| formula | symmetry | system | method | remark | result |
|---|---|---|---|---|---|
| amorphous SiCN:H dielectric whose H atomic fraction is 21% (represented by Si46N32C26H28) | - | one Ar atom, lowest-energy interstitial site of one cell, centre 2.22 Å from the nearest pristine host atom, shortest contact with the host Ar···H 2.26 Å | r²SCAN on r²SCAN+rVV10 geometries | not checked against measurements; the glass is a bond-switching model | solution energy (from the free gas, negative if bound) 0.37 eV |
| WSi2 | I4/mmm | B trapped at a vacancy of W, B next to 4 Si and 3 W, including the vacancy's formation, B taken from B2H6 with release of H2, removed W referred to the pure element | RPBE on rescaled r²SCAN geometries | not checked against measurements; vacancy energies converge slowly with the cell's size in this crystal | solution energy (without zero-point energy) 4.89 eV; solution energy (with zero-point energy from r2SCAN) 4.58 eV |
| interstitial Rh atom in fluorinated silicate glass (SiOF) containing 7% F | - | in the 0 charge state, mean over the most stable site of each cell | r2SCAN meta-GGA | not checked against measurements; the glass is a bond-switching model | solution energy (against bulk Rh) 4.20 eV; solution energy (against a free Rh atom) -1.21 eV |
| K atom inserted into amorphous ZrO2 | - | net charge +1, Fermi energy at midgap, cell average over ground-state sites | PBEsol on r²SCAN geometries | not checked against measurements; a learned potential made the glass | solution energy (against bulk K) -1.47 eV; solution energy (against a free K atom) -2.40 eV |